Computed values

When Ti5SSe5Te4 (P3m1) (lattice fixed to that of Hf5SSe5Te4) is calculated with TM, the density of states within about 0.4 eV of the Fermi level is 0.622 states/eV per atom. When RuAg2O2F4 (C2/m) is calculated with r2SCAN, the shortest distance from F to its first shell of neighbours is 1.978 Å and the longest distance from F to its first shell of neighbours is 1.978 Å.